Simulation summary

* reaction PtOBr2(g) + e⁻ → PtOBr⁺(g) + Br(g) + 2e⁻: CCSD(T)//ωB97X-D3(BJ) (remark: not checked against measurements; a ground state's spin is unsure) Eth (thermochemical, 0 K) 11.84 eV
* reaction NbCp(CO)* → Nb(Cp)* + CO* on Si-terminated NbSi2(10-12): harmonic transition-state theory on rev-vdW-DF2 (remark: this method missed its lab check on barriers; no saddle, as the path falls straight to the products) log10 of the reverse reaction rate per site in s⁻¹ at unit coverages and 300 °C 7.7
* an isolated pair of neutral Lu and W atoms, lowest electronic state found: scalar-relativistic r²SCAN energy of the HOMO with the atoms 1.5 Å apart -3.16 eV, energy of the HOMO with the atoms 1.6 Å apart -2.88 eV, energy of the HOMO with the atoms 1.8 Å apart -3.77 eV, energy of the HOMO with the atoms 2 Å apart -3.66 eV, energy of the HOMO with the atoms 2.2 Å apart -3.36 eV
* neutral Ti atom interacting with a neutral Rh atom in vacuum, most stable electronic state found within the spin-unrestricted approach: scalar-relativistic r²SCAN difference between the numbers of majority- and minority-spin electrons at 1.2 Å 1, difference between the numbers of majority- and minority-spin electrons at 1.3 Å 1, difference between the numbers of majority- and minority-spin electrons at 1.4 Å 1, difference between the numbers of majority- and minority-spin electrons at 1.5 Å 1, difference between the numbers of majority- and minority-spin electrons at 1.6 Å 1, difference between the numbers of majority- and minority-spin electrons at 1.8 Å 1
* clean TiSi2(001) with the C54 structure, reaction MoCl5 → MoCl4* + Cl* at a full inhibitor layer of trimethoxy(propyl)silane (bound by Si(nPr)(OMe)3 → SiC5H13O2* + CH3O*; 1.3 per nm²), cell footprint 1.57 nm², gas pressure set to 10 Pa: transition-state theory on r²SCAN+rVV10 (remark: not checked against measurements; an unconfirmed saddle; other bonds change too; the inhibitors move aside, over an unknown barrier; the slab has a lower form; with estimated vibrations) log₁₀ of the Arrhenius prefactor for the surface reaction starting from the adsorbed state, in s⁻¹, at 400 °C 13.2, log10 k_fwd (k_fwd in s⁻¹, adsorbed reactant) at 400 °C 12.7
* dissociation of adsorbed CH2OH into CHOH* and H* on Si-terminated t-WSi2(112) (tetragonal): harmonic transition-state theory on r²SCAN+rVV10//rev-vdW-DF2 (remark: the same calculation in rev-vdW-DF2 missed its lab check on barriers) base-10 logarithm of the forward reaction rate constant in s⁻¹ at 200 °C -3.9, base-10 logarithm of the forward reaction rate constant in s⁻¹ at 300 °C -1.0, base-10 logarithm of the forward reaction rate constant in s⁻¹ at 400 °C 1.0
* amorphous SiO2 with 4.1 OH per nm², reaction Ru(chd)(CO)3 → Ru(chd)(CO)2* + CO (Ru(chd)(CO)3 = tricarbonyl(1,3-cyclohexadiene)ruthenium) at a full inhibitor layer of trimethoxy(propyl)silane (bound by Si(nPr)(OMe)3 + H* → SiC5H13O2* + CH4O; 2.8 per nm²), 1.45 nm² cell, gas at 10 Pa: transition-state theory on r²SCAN+rVV10 (remark: not checked against measurements; from a constrained structure, not a true saddle; one patch of a glass that a learned potential made; the final products' energy is unknown; the slab has a lower form; with estimated vibrations) log10 of the net rate per site in s⁻¹ at 150 °C, ignoring competing reactions -42.9, log10 of the net rate per site in s⁻¹ at 250 °C, ignoring competing reactions -34.7, log10 of the net rate per site in s⁻¹ at 350 °C, ignoring competing reactions -29.2
* amorphous oxide with a metal composition of In:Ga:Zn = 2:1:1, O atom (bonded to 3 In and 1 Zn; 3.09 Å from the defect) at interstitial H (charge -1; as H on metal; nearest metals In at 1.7 Å, Zn at 2.3 Å, Ga at 3.0 Å, In at 3.4 Å and In at 3.4 Å): r²SCAN (remark: not checked against measurements; a learned potential made the glass; usually not the lowest form at this charge; without the cell's charged background, about 0.2 eV higher per unit of positive charge; with the core hole its sign may differ) initial-state O 1s core-level binding energy shift relative to the O average in the defect-free film -0.10 eV, initial-state chemical shift of the O 1s XPS binding energy from the same atom's defect-free value -0.37 eV
* hydroxylated (0001) surface of wurtzite ZnO with 5.6 bridging OH groups per nm², inhibitor layer of (dimethylamino)trimethylsilane (bound by SiMe3(NMe2) + H* → SiC3H9* + C2H7N), A = 1.44 nm² per cell: rev-vdW-DF2//r²SCAN+rVV10 (remark: r2SCAN+rVV10 missed its lab check on layers' densities and losses; this layer may not form) saturation uptake per unit area, until sites run out or further molecules gain over 0.5 eV less than the first 2.8 molecules per nm²
* IGZO (#10), complex formed by an In vacancy defect and an Al dopant on a Zn site (Vac_{In}–Al_{Zn}), cation-ordered structure, lowest-energy configuration for each charge state: HSE (remark: the supercell may bias an open shell's anisotropy; not checked against measurements) algebraically smallest eigenvalue of Pij, the elastic dipole tensor, in the -1 charge state with EF at the valence-band edge (positive if the crystal expands) -7.7 eV, elastic dipole tensor, middle principal component, q = -1, EF at VBM, positive if the defect expands the lattice -3.7 eV, largest elastic dipole eigenvalue at charge -1, Fermi energy at the valence-band maximum (positive if the lattice expands) -1.6 eV
* β-Si3N4(0001) with 6.0 OH/nm² and 6.0 NH/nm², reaction O-H* + Ru(tmm)(CO)3 → O-Ru(CO)3(tmm·H)* (Ru(tmm)(CO)3 = tricarbonyl(trimethylenemethane)ruthenium), A = 1.50 nm² per cell: r²SCAN+rVV10 (remark: the slab has a lower form) d(H–C) of the new bond in the product 1.09 Å, d(Ru–O) of the new bond in the product 2.15 Å
* reaction [Ru(H2O)6]³⁺ + NCS⁻ ⇌ [Ru(NCS)(H2O)5]²⁺ + H2O in aqueous solution, ligand, in any protonation state: thiocyanate: ωB97M-V/SMD//B3LYP-D4 with no outer waters (remark: this method missed its lab check; the method's mean absolute error on like measurements is 8.1 log units) log10 of the stability constant at 25 °C 13.0, standard Gibbs free energy of reaction at 25 °C -74.3 kJ mol⁻¹
* amorphous Si2N2O, one He atom, at one cell's lowest site, centred 2.48 Å from the nearest atom of the undisturbed glass, closest contact He to O 2.50 Å, at rest: r²SCAN+rVV10 (remark: a learned potential made the glass) Bader topological charge of He -0.02 e, max. glass-atom displacement 0.03 Å, host strain energy 0.01 eV
* aminated monoclinic HfO2(001) surface carrying 3.8 μ-NH2 and 3.8 μ-OH groups per nm², etch step *Hf + *OH + HF(g) + NH3(g) → *Hf-F + H2O(g) + NH3(g) (HF turning OH into H2O, with NH3 as the proton's relay), surface area of 1.06 nm² per cell: transition-state theory on HSE06-D3(BJ)//r²SCAN+rVV10 (remark: not checked against measurements; the barrier may be largely the molecule's release from another site; the products lie above the transition state; the surface is metastable, as it has a lower form) log10 of the unimolecular rate constant in s⁻¹ at 25 °C, adsorbed state to transition state 2.6, log10 of the unimolecular rate constant in s⁻¹ at 250 °C, adsorbed state to transition state 6.9, log10 of the unimolecular rate constant in s⁻¹ at 600 °C, adsorbed state to transition state 9.2
* EtI adsorbed on bare Cu2O(111), adsorbed without dissociation, 0.81/nm²: ωB97M-V//r²SCAN+rVV10 (remark: not checked against measurements) ΔE_ads (negative means binding) -1.39 eV
* amorphous oxide with a metal composition of In:Ga:Zn = 2:1:2, H atom (of a hydroxyl; nearest O at 1.017 and 1.59 Å; its O has Zn at 1.91 Å (which has 4 O), Zn at 2.03 Å (4 O), In at 2.28 Å (6 O)) at interstitial H (charge -1; as a hydroxyl; nearest metals Zn at 2.4 Å, In at 2.5 Å, Zn at 2.7 Å, Zn at 2.7 Å and In at 2.9 Å): LAK on r²SCAN geometries (remark: such values missed their lab check, which had only other elements; a learned potential made the glass; metals trap two of the electrons, and in HSE06 such forms are almost never as stable as charge +1; includes a lasting rearrangement of the glass) ²H quadrupolar coupling constant (C_Q) 0.156 MHz, electric field gradient asymmetry parameter 0.13
* H* + BF* → B* + HF* on Mo(321): r²SCAN+rVV10//rev-vdW-DF2 (remark: not checked against measurements) ΔE_rxn (species adsorbed separately) 1.71 eV
* fluorinated monoclinic ZrO2(001) carrying 7.5 μ-F per nm², after 0.9 HF per nm² have adsorbed, surface area of 1.07 nm² per cell: r²SCAN+rVV10 (remark: from a provisional projection) avg. ICOHP of intact Zr–F/Zr–O back bonds, before modification, surface Zr binding 1 added F -4.61 eV, mean ICOHP of the unbroken Zr–F and Zr–O backbonds after surface modification (surface Zr bound to 1 of the added F atoms) -3.76 eV
* gas-phase reaction HfCp2Cl2 + cyclo[OSiH2OSiH2OSiH2] → Hf(OSiH2OSiH2OSiH2Cl)Cp2Cl, second reactant: a molecular model of a siloxane ring of three Si; surface modeled: silica: transition-state theory with Eckart tunneling on PBE0-D3(BJ)//ωB97X-D3(BJ) (remark: not checked against measurements) log10 k at 100 °C (high-pressure limit, k in cm³ molecule⁻¹ s⁻¹) -29.4, log10 k at 200 °C (high-pressure limit, k in cm³ molecule⁻¹ s⁻¹) -26.6, log10 k at 300 °C (high-pressure limit, k in cm³ molecule⁻¹ s⁻¹) -24.7, log10 k at 400 °C (high-pressure limit, k in cm³ molecule⁻¹ s⁻¹) -23.4
* Si/Ce co-substituted Pca2₁ HfO2 (Si on 6.25% of cation sites, Ce on 6.25% of cation sites), unstressed, disorder represented by a single Hf28Si2Ce2O64 quasirandom cell: r²SCAN+rVV10 O effective coordination number 3.0, average bond length of O 2.076 Å
* gaseous CHI3⁺, doublet, rearranged, cation of: triiodomethane: ωB97X-D3(BJ) zero-point vibrational energy 0.469 eV, lowest harmonic vibrational frequency 99 cm⁻¹, highest harmonic frequency 3216 cm⁻¹
* reaction Ir(CH2CHCHCH2)(Cp)* → Ir(Cp)* + CH2CHCHCH2* on Ir(111): rev-vdW-DF2 (remark: this method missed its lab check; only an estimate, as no saddle converged) activation energy from the adsorbed reactant 0.51 eV, apparent activation energy relative to the gas-phase reactant -0.51 eV
* gaseous InMe2(NH2), name: amidodimethylindium: PBE0-D3(BJ)//ωB97X-D3(BJ) (remark: not checked against measurements) VIE 8.65 eV, adiabatic ionization energy 7.91 eV, EA_ad 0.22 eV, first VDE of the corresponding monoanion 0.91 eV
* Al(acac)(CH3)2 adsorbed on Ru(10-15), acac: acetylacetonate: rev-vdW-DF2 (remark: this method missed its lab check on binding energies; some starts fell apart, so it may be short-lived) free energy of adsorption with harmonic vibrational contributions at 200 °C and 10 Pa -1.36 eV, free energy of adsorption with harmonic vibrational contributions at 300 °C and 10 Pa -1.03 eV, free energy of adsorption with harmonic vibrational contributions at 400 °C and 10 Pa -0.70 eV